DFT results

Crystal, System, Theory, Remark, E_seg vs. substitutional solute in bulk TiN (E_seg < 0: segregation favored) [eV]
Al-for-Ti substitution at the Σ = 5 (210)[001] symmetric tilt GB in rock-salt-structured TiN, "solute on the Ti site 1.0 Å away from the interface plane, boundary area of 0.80 nm² per solute atom", r2SCAN meta-GGA, not checked against measurements, -0.04